Simulation summary

## Ga6PAs2Sb3 (Pm), in the In6PAs2Sb3 lattice
PBE results
computed energy gap: 0.00 eV

## KHF2 (I4/mcm), +0.75% [100] uniaxial strain
PBE results
remark: doubtful
hole eff. mass (directional harmonic avg.): 4.662 m0

## Hf2WC3 (I4/mmm)
PBE results
DOS near EF (about ±0.2 eV): 0.354 states/eV per atom

## BaSrHfTiO6 (Pmmm), biaxial ε∥ = +1%, (001) plane
PBE results
volume: 13.8 Å³ per atom

## Ir2CoO6 (C2/c)
PBE+U results
total magnetic moment per atom: 0.33 μ_B/atom

## BaSrHfZrO6 (Pmmm)
PBEsol results
computed energy gap: 3.41 eV

## W3ReS8 (Pmm2), -1.2% [001] uniaxial strain
r²SCAN+D3(BJ)-ATM results
computed energy gap: 0.00 eV

## Hg2NaAlAs2 (Ibam), in the K2NaAlAs2 lattice
PBE+D3 results
DOS near EF (about ±0.4 eV): 0.368 states/eV per atom

## t-Te
HSE06 results
computed energy gap: 0.58 eV
experiment: band gap 0.34 eV (crystalline Te)

## Zr2V2GeSi (P4mm)
SevenNet-l3i5 (machine-learned potential) results
bulk modulus B: 136 GPa

## Ta2VO6 (P-42_1m)
PET-OMat-S (machine-learned potential) results
Debye temperature derived from elastic moduli: 483.4 K

## MoSTe (Cm), +3% uniaxial strain along [001]
PBE+D3(BJ) results
unit-cell parameter a: 13.43 Å
b-axis lattice constant: 3.308 Å
lattice constant c: 5.897 Å
mass per unit volume: 6.623 g/cm^3
nearest-neighbor distance averaged over all atoms: 2.508 Å
shortest S–neighbor distance in the first coordination shell: 2.406 Å